Relaxed structures from a DFT study of N on Se's site at the Se core of the 30° Shockley partial in ZnSe (F-43m)

They can include metastable forms and reference structures, such as a clean host or a free molecule. Learned potentials proposed many of the starting structures, and made any amorphous part.

The defect in the dipole's cell (NSe287Zn288, charge +2, net moment 1 μB), relaxed in r2SCAN:
576
Lattice="21.4935 -19.6491 0.9503 20.2659 19.6491 -1.1305 0 0 16.0278" pbc="T T T"
Se 11.009 9.384 -0.541
Zn 27.225 10.258 -0.514
Se 27.223 12.694 -0.469
Se 15.687 6.122 -0.384
Zn 24.947 6.971 -0.409
Se 17.998 9.396 -0.374
Se 24.93 9.412 -0.422
Zn 13.334 10.19 -0.439
Zn 20.313 10.232 -0.369
Se 13.367 12.663 -0.432
Zn 15.7 13.466 -0.355
Zn 22.661 13.571 -0.368
Zn 22.709 3.68 -0.273
Se 22.653 6.127 -0.349
Zn 18.004 6.939 -0.347
Se 20.348 12.69 -0.34
Se 22.771 16.023 -0.28
Zn 18.106 16.758 -0.251
Se 25.232 -0.427 -0.083
Zn 27.482 0.461 -0.105
Zn 25.421 -2.885 0.109
Se 30.212 -3.622 0.227
Se 13.907 -6.969 0.322
Zn 30.191 -6.125 0.32
Zn 11.52 -2.895 0.268
Zn 9.274 -6.181 0.531
Se 9.26 -3.753 0.596
Zn 32.568 -2.913 0.579
Se 37.259 -3.718 0.673
Zn 4.748 -2.364 0.838
Se 39.741 -0.432 0.829
N 4.846 -0.403 0.948
Se 32.787 -0.417 0.872
Zn 37.455 0.412 0.872
Zn 2.999 0.283 1.022
Zn 9.375 0.346 0.996
Se 37.608 2.861 1.065
Zn 5.135 3.712 1.227
Zn 33.091 3.786 1.208
Se 33.068 6.204 1.274
Zn 30.75 0.664 1.406
Se 9.803 2.776 1.363
Zn 7.522 6.915 1.403
Se 30.758 3.031 1.455
Se 12.159 6.06 1.526
Zn 28.404 7.025 1.463
Se 28.398 9.453 1.475
Zn 26.058 13.561 1.522
Zn 12.158 3.574 1.567
Se 26.123 6.155 1.59
Zn 14.478 6.899 1.606
Se 14.497 9.369 1.571
Se 21.465 9.398 1.631
Zn 16.819 10.19 1.625
Zn 23.769 10.237 1.586
Se 16.854 12.653 1.647
Se 23.772 12.684 1.621
Se 16.933 2.85 1.71
Se 23.885 2.853 1.739
Zn 19.241 3.67 1.738
Zn 26.151 3.719 1.66
Se 19.178 6.121 1.662
Zn 21.484 6.948 1.653
Zn 19.176 13.482 1.664
Se 19.244 15.938 1.745
Zn 21.567 16.792 1.708
Se 14.819 -0.43 1.904
Se 21.753 -0.424 1.906
Se 28.705 -0.408 1.924
Zn 17.113 0.405 1.881
Zn 24.042 0.408 1.9
Se 24.328 -16.845 2.125
Zn 19.671 -15.956 2.142
Se 19.609 -3.686 2.067
Se 26.636 -3.675 2.135
Zn 14.959 -2.878 2.106
Zn 21.916 -2.876 2.064
Se 19.714 -13.503 2.212
Se 26.673 -13.488 2.238
Zn 22.041 -12.688 2.194
Se 22.048 -10.228 2.207
Zn 17.416 -9.398 2.243
Zn 24.367 -9.415 2.223
Se 17.376 -6.95 2.211
Se 24.355 -6.949 2.181
Zn 26.676 -6.15 2.228
Zn 19.687 -6.14 2.163
Zn 28.962 -2.895 2.185
Zn 15.127 -12.651 2.295
Se 29.026 -10.253 2.314
Se 15.102 -10.215 2.325
Se 31.362 -6.945 2.344
Zn 12.737 -6.155 2.328
Se 12.679 -3.72 2.269
Zn 31.343 -9.431 2.397
Zn 10.451 -9.406 2.479
Se 10.435 -6.974 2.521
Zn 33.7 -6.174 2.516
Se 33.753 -3.694 2.586
Zn 8.118 -2.876 2.602
Zn 5.764 0.239 2.573
Se 5.794 -3.64 2.713
Zn 36.111 -2.9 2.679
Se 8.155 -0.49 2.842
Zn 40.95 0.41 2.819
Se 1.491 -0.408 2.929
Se 36.27 -0.434 2.862
Zn 34.019 0.459 2.897
Zn 36.496 3.71 3.081
Se 6.25 2.736 3.183
Se 34.167 2.887 3.191
Zn 31.908 7.013 3.294
Zn 8.604 3.498 3.371
Se 8.666 6.02 3.404
Zn 29.553 3.821 3.474
Se 29.585 6.232 3.452
Zn 10.976 6.886 3.508
Se 11.005 9.372 3.461
Zn 27.222 10.265 3.484
Se 27.206 12.705 3.514
Se 13.402 2.817 3.608
Se 15.678 6.105 3.619
Zn 24.949 6.972 3.597
Se 17.986 9.381 3.631
Se 24.929 9.413 3.582
Zn 13.329 10.185 3.565
Zn 20.3 10.207 3.637
Se 13.366 12.66 3.573
Zn 15.698 13.467 3.649
Zn 22.628 13.499 3.636
Se 27.328 2.887 3.668
Zn 15.718 3.647 3.689
Zn 22.714 3.682 3.735
Se 22.655 6.128 3.658
Zn 17.995 6.924 3.657
Se 20.318 12.66 3.666
Se 22.677 15.946 3.716
Se 20.422 2.849 3.753
Zn 18.105 16.766 3.753
Se 11.318 -0.526 3.871
Se 18.287 -0.422 3.897
Se 25.23 -0.427 3.923
Zn 13.579 0.369 3.866
Zn 20.584 0.403 3.899
Zn 27.48 0.461 3.901
Se 20.809 -16.785 4.134
Zn 23.154 -15.987 4.101
Se 16.134 -3.689 4.116
Se 23.107 -3.686 4.083
Zn 18.434 -2.872 4.061
Zn 25.421 -2.885 4.117
Se 23.189 -13.519 4.19
Zn 18.575 -12.674 4.222
Zn 25.506 -12.682 4.232
Se 18.569 -10.222 4.242
Se 25.533 -10.217 4.235
Zn 20.888 -9.411 4.21
Se 20.857 -6.953 4.172
Se 27.867 -6.937 4.247
Zn 16.208 -6.138 4.216
Zn 23.173 -6.147 4.176
Se 30.212 -3.62 4.234
Se 16.253 -13.495 4.288
Zn 13.939 -9.404 4.337
Zn 27.86 -9.416 4.297
Se 13.905 -6.966 4.323
Zn 30.192 -6.122 4.327
Zn 11.517 -2.882 4.297
Se 11.622 -10.208 4.465
Zn 9.257 -6.17 4.536
Se 9.236 -3.741 4.601
Zn 32.568 -2.912 4.586
Se 37.259 -3.716 4.68
Zn 4.72 -2.844 4.779
Se 4.851 -0.398 4.848
Se 39.762 -0.423 4.824
Se 32.785 -0.416 4.878
Zn 37.468 0.409 4.875
Zn 2.562 0.403 4.986
Se 37.61 2.86 5.071
Zn 5.117 3.652 5.157
Zn 33.09 3.789 5.215
Se 33.067 6.207 5.281
Zn 30.748 0.667 5.412
Se 9.889 2.79 5.435
Zn 7.504 6.921 5.363
Se 30.757 3.033 5.462
Se 12.182 6.108 5.531
Zn 28.403 7.027 5.468
Se 28.393 9.456 5.476
Zn 26.077 13.507 5.55
Zn 12.194 3.645 5.572
Se 26.122 6.155 5.597
Zn 14.502 6.92 5.61
Se 14.503 9.384 5.577
Se 21.462 9.391 5.639
Zn 16.824 10.196 5.631
Zn 23.768 10.224 5.595
Se 23.774 12.67 5.629
Se 16.928 2.849 5.712
Se 23.886 2.852 5.747
Zn 19.237 3.667 5.742
Zn 26.152 3.719 5.668
Se 19.175 6.118 5.668
Zn 21.482 6.942 5.66
Se 16.851 12.657 5.655
Zn 19.172 13.48 5.674
Zn 21.557 16.776 5.734
Zn 10.281 0.353 5.814
Se 19.234 15.937 5.754
Se 14.805 -0.428 5.888
Se 21.757 -0.424 5.92
Se 28.704 -0.407 5.93
Zn 17.103 0.404 5.875
Zn 24.045 0.408 5.91
Se 24.263 -16.788 6.13
Zn 19.672 -15.956 6.144
Se 19.609 -3.686 6.077
Se 26.637 -3.675 6.143
Zn 14.962 -2.869 6.112
Zn 21.917 -2.877 6.072
Se 19.715 -13.503 6.218
Se 26.665 -13.526 6.222
Zn 22.042 -12.69 6.195
Se 22.049 -10.229 6.213
Zn 17.415 -9.398 6.25
Zn 24.368 -9.414 6.235
Se 17.374 -6.95 6.219
Se 24.355 -6.949 6.19
Zn 26.676 -6.151 6.239
Zn 19.686 -6.14 6.171
Zn 28.963 -2.894 6.192
Zn 15.125 -12.648 6.302
Se 29.02 -10.25 6.307
Se 15.099 -10.211 6.333
Se 31.361 -6.948 6.35
Zn 12.738 -6.17 6.334
Se 12.686 -3.734 6.272
Zn 31.342 -9.435 6.398
Zn 10.448 -9.413 6.481
Se 10.432 -6.981 6.515
Zn 33.699 -6.176 6.521
Se 33.752 -3.695 6.592
Zn 8.134 -2.877 6.642
Zn 36.11 -2.9 6.685
Se 5.832 -3.697 6.768
Se 8.202 -0.445 6.834
Se 36.272 -0.433 6.864
Zn 40.908 0.412 6.857
Zn 5.964 0.468 6.883
Zn 34.02 0.458 6.9
Se 1.447 -0.418 7.011
Zn 36.495 3.71 7.085
Se 6.278 2.89 7.198
Se 34.166 2.887 7.195
Zn 31.907 7.017 7.302
Zn 8.653 3.667 7.354
Se 8.665 6.126 7.393
Zn 29.553 3.825 7.482
Se 29.583 6.236 7.46
Zn 10.998 6.915 7.518
Se 11.011 9.393 7.471
Zn 27.228 10.248 7.5
Se 27.224 12.685 7.542
Se 13.433 2.851 7.612
Se 15.686 6.122 7.628
Zn 24.947 6.966 7.606
Se 17.989 9.388 7.639
Se 24.929 9.407 7.592
Zn 13.336 10.194 7.574
Zn 20.304 10.211 7.645
Se 13.366 12.666 7.582
Zn 22.636 13.496 7.644
Se 27.329 2.889 7.676
Zn 15.745 3.67 7.7
Zn 22.71 3.678 7.742
Se 22.653 6.124 7.665
Zn 18.003 6.933 7.666
Se 20.323 12.665 7.673
Zn 15.697 13.467 7.66
Se 22.692 15.949 7.727
Se 20.416 2.847 7.76
Zn 18.096 16.761 7.766
Se 11.458 -0.468 7.937
Se 18.27 -0.42 7.904
Se 25.233 -0.426 7.932
Zn 13.699 0.428 7.898
Zn 20.572 0.4 7.905
Zn 27.483 0.462 7.91
Se 20.796 -16.783 8.148
Zn 23.127 -15.954 8.133
Se 16.127 -3.689 8.125
Se 23.108 -3.687 8.091
Zn 18.429 -2.869 8.07
Zn 25.421 -2.884 8.124
Se 23.188 -13.499 8.204
Zn 18.575 -12.674 8.228
Zn 25.523 -12.703 8.231
Se 18.569 -10.222 8.248
Se 25.539 -10.233 8.241
Zn 20.888 -9.412 8.215
Se 20.858 -6.954 8.179
Zn 16.204 -6.138 8.222
Zn 23.173 -6.148 8.185
Se 30.213 -3.621 8.241
Se 16.254 -13.495 8.292
Zn 13.936 -9.403 8.346
Zn 27.865 -9.43 8.307
Se 13.899 -6.962 8.336
Se 27.869 -6.947 8.255
Zn 30.192 -6.125 8.333
Zn 11.533 -2.884 8.276
Se 11.617 -10.203 8.474
Zn 9.277 -6.192 8.542
Se 9.272 -3.761 8.598
Zn 32.57 -2.912 8.593
Se 37.253 -3.717 8.689
Zn 4.735 -2.845 8.8
Se 39.734 -0.428 8.85
Se 32.791 -0.416 8.886
Zn 9.4 0.377 8.923
Zn 37.447 0.411 8.888
Se 4.932 -0.394 8.976
Zn 2.618 0.423 9.029
Se 37.602 2.861 9.08
Zn 5.132 3.675 9.221
Zn 33.091 3.787 9.221
Se 33.068 6.205 9.286
Zn 30.753 0.665 9.419
Se 9.802 2.793 9.365
Zn 7.52 6.914 9.411
Se 30.758 3.032 9.467
Se 12.161 6.066 9.537
Zn 28.403 7.028 9.48
Se 28.394 9.457 9.497
Zn 12.163 3.581 9.566
Se 26.122 6.156 9.606
Zn 14.482 6.9 9.619
Se 14.496 9.37 9.586
Se 21.463 9.391 9.646
Zn 16.818 10.188 9.64
Zn 23.768 10.223 9.604
Se 23.775 12.669 9.638
Zn 26.08 13.5 9.569
Se 16.929 2.849 9.726
Zn 26.151 3.719 9.676
Se 19.176 6.118 9.676
Zn 21.482 6.942 9.668
Se 16.85 12.652 9.662
Zn 19.171 13.476 9.683
Zn 21.559 16.771 9.747
Se 23.884 2.852 9.754
Zn 19.237 3.668 9.753
Se 19.236 15.935 9.761
Se 14.815 -0.43 9.927
Se 21.754 -0.424 9.925
Se 28.707 -0.407 9.937
Zn 17.111 0.404 9.903
Zn 24.043 0.408 9.917
Se 24.28 -16.774 10.137
Se 19.608 -3.687 10.081
Se 26.637 -3.676 10.149
Zn 14.957 -2.881 10.127
Zn 21.916 -2.876 10.079
Zn 19.661 -15.951 10.157
Se 19.714 -13.5 10.227
Se 26.674 -13.513 10.249
Zn 22.037 -12.68 10.21
Se 22.048 -10.223 10.222
Zn 24.373 -9.422 10.239
Se 17.374 -6.951 10.224
Se 24.357 -6.954 10.196
Zn 26.677 -6.152 10.242
Zn 19.686 -6.142 10.178
Zn 28.963 -2.895 10.199
Zn 15.127 -12.651 10.308
Se 29.024 -10.254 10.327
Se 15.101 -10.213 10.337
Zn 17.416 -9.399 10.257
Zn 12.732 -6.149 10.346
Se 12.671 -3.711 10.292
Zn 31.342 -9.43 10.411
Se 31.362 -6.944 10.359
Zn 10.448 -9.406 10.495
Se 10.429 -6.973 10.54
Zn 33.7 -6.173 10.531
Se 33.753 -3.693 10.601
Zn 8.153 -2.937 10.628
Zn 36.112 -2.899 10.698
Se 5.836 -3.703 10.792
Se 8.345 -0.533 10.858
Se 36.273 -0.433 10.885
Zn 40.904 0.414 10.866
Zn 34.021 0.458 10.914
Se 1.441 -0.421 11.007
Zn 6.062 0.409 11.084
Zn 36.495 3.71 11.099
Se 6.291 2.846 11.243
Se 34.166 2.887 11.204
Zn 31.909 7.012 11.308
Zn 8.669 3.547 11.402
Se 8.679 6.048 11.42
Zn 29.553 3.82 11.487
Se 29.585 6.231 11.467
Zn 10.992 6.902 11.523
Se 11.01 9.382 11.477
Zn 27.22 10.26 11.517
Se 13.383 2.824 11.623
Se 15.675 6.103 11.633
Zn 24.947 6.97 11.615
Se 17.986 9.38 11.646
Se 24.926 9.411 11.603
Zn 13.335 10.191 11.58
Se 13.368 12.664 11.589
Se 27.204 12.697 11.577
Se 27.328 2.886 11.683
Zn 15.711 3.645 11.702
Se 22.653 6.127 11.674
Zn 17.993 6.923 11.672
Zn 20.301 10.207 11.652
Se 20.322 12.661 11.68
Zn 15.702 13.469 11.668
Zn 22.634 13.498 11.654
Se 22.69 15.945 11.737
Se 20.419 2.848 11.768
Zn 22.711 3.681 11.75
Zn 18.111 16.766 11.779
Se 18.282 -0.424 11.917
Se 25.231 -0.428 11.938
Zn 13.559 0.386 11.862
Zn 20.579 0.402 11.916
Zn 27.481 0.46 11.915
Se 11.267 -0.538 11.975
Zn 23.128 -15.954 12.145
Se 16.134 -3.691 12.133
Se 23.108 -3.688 12.096
Zn 18.434 -2.874 12.077
Zn 25.421 -2.886 12.13
Se 20.797 -16.782 12.152
Se 23.186 -13.499 12.213
Zn 18.576 -12.674 12.24
Zn 20.888 -9.413 12.228
Se 20.858 -6.955 12.186
Zn 16.207 -6.14 12.23
Zn 23.174 -6.149 12.189
Se 30.211 -3.621 12.248
Se 16.254 -13.495 12.301
Zn 25.518 -12.701 12.254
Se 18.569 -10.223 12.256
Se 25.537 -10.232 12.251
Zn 13.938 -9.404 12.35
Zn 27.861 -9.42 12.313
Se 13.904 -6.965 12.336
Se 27.868 -6.941 12.262
Zn 30.191 -6.124 12.342
Zn 11.499 -2.921 12.33
Se 11.622 -10.209 12.479
Zn 9.254 -6.188 12.567
Zn 32.568 -2.912 12.601
Se 9.229 -3.762 12.651
Se 37.263 -3.715 12.697
Zn 4.737 -2.85 12.838
Se 32.785 -0.417 12.892
Se 39.764 -0.425 12.876
Zn 37.47 0.409 12.904
Zn 2.591 0.402 13.033
Se 4.891 -0.41 13.066
Se 37.611 2.86 13.089
Zn 33.09 3.788 13.229
Zn 5.127 3.637 13.272
Se 33.067 6.205 13.294
Zn 30.748 0.665 13.427
Zn 7.507 6.919 13.394
Se 9.877 2.798 13.476
Se 30.757 3.031 13.475
Se 12.181 6.107 13.548
Zn 28.404 7.022 13.484
Se 28.397 9.449 13.499
Zn 12.188 3.644 13.603
Se 26.122 6.154 13.612
Zn 14.503 6.92 13.627
Se 14.506 9.384 13.592
Zn 16.828 10.199 13.647
Zn 23.768 10.239 13.614
Zn 26.064 13.573 13.6
Se 16.919 2.847 13.726
Zn 26.152 3.718 13.682
Se 19.173 6.118 13.683
Zn 21.48 6.947 13.675
Se 21.465 9.398 13.654
Se 16.86 12.66 13.67
Se 23.777 12.687 13.652
Zn 19.183 13.487 13.693
Se 23.885 2.852 13.761
Zn 19.231 3.666 13.756
Se 19.258 15.943 13.77
Zn 21.584 16.797 13.769
Se 14.767 -0.429 13.895
Se 21.757 -0.426 13.933
Se 28.704 -0.408 13.944
Zn 10.196 0.369 13.908
Zn 17.078 0.401 13.885
Zn 24.045 0.407 13.924
Se 24.272 -16.788 14.138
Se 19.611 -3.687 14.09
Zn 14.961 -2.873 14.128
Zn 21.918 -2.878 14.085
Zn 19.673 -15.957 14.172
Se 19.716 -13.504 14.236
Zn 22.043 -12.693 14.229
Se 22.049 -10.231 14.232
Zn 24.369 -9.416 14.246
Se 17.376 -6.952 14.232
Se 24.355 -6.951 14.202
Zn 19.687 -6.141 14.185
Se 26.636 -3.676 14.157
Zn 28.962 -2.895 14.207
Se 26.672 -13.537 14.257
Zn 15.126 -12.649 14.316
Se 29.021 -10.253 14.325
Se 15.1 -10.212 14.344
Zn 17.415 -9.4 14.264
Zn 26.676 -6.152 14.253
Se 12.688 -3.738 14.298
Zn 31.342 -9.436 14.417
Se 31.361 -6.949 14.365
Zn 12.739 -6.176 14.353
Zn 10.452 -9.418 14.501
Se 10.437 -6.988 14.541
Zn 33.699 -6.176 14.537
Se 33.752 -3.695 14.607
Zn 8.099 -2.86 14.676
Zn 36.111 -2.902 14.702
Se 5.796 -3.633 14.874
Se 8.105 -0.433 14.919
Se 36.267 -0.435 14.884
Zn 40.969 0.407 14.898
Zn 34.017 0.458 14.916
Se 1.516 -0.409 15.069
Zn 36.496 3.71 15.103
Se 34.166 2.887 15.211
Se 6.254 2.794 15.28
Zn 31.909 7.012 15.317
Zn 5.766 0.294 15.397
Zn 8.604 3.633 15.405
Se 8.658 6.103 15.417
Zn 29.554 3.82 15.496
Se 29.586 6.231 15.474
Zn 10.989 6.902 15.537
Se 13.427 2.848 15.634
Se 27.329 2.887 15.69
Zn 15.742 3.669 15.717
Se 20.415 2.848 15.772
Se 18.264 -0.42 15.908
Zn 13.672 0.423 15.919
Zn 20.567 0.401 15.914
Se 11.418 -0.473 15.976
Se 16.132 -3.69 16.135
Se 23.109 -3.687 16.104
Zn 18.431 -2.869 16.082
Se 20.814 -16.786 16.165
Zn 23.161 -15.994 16.18
Se 23.196 -13.524 16.226
Zn 18.574 -12.674 16.245
Zn 20.887 -9.412 16.232
Se 20.858 -6.954 16.193
Zn 16.208 -6.139 16.235
Zn 23.173 -6.147 16.196
Se 16.252 -13.495 16.307
Zn 25.517 -12.695 16.25
Se 18.568 -10.223 16.263
Se 25.536 -10.227 16.255
Zn 27.865 -9.43 16.323
Se 27.869 -6.947 16.27
Zn 13.939 -9.407 16.36
Se 11.622 -10.209 16.49
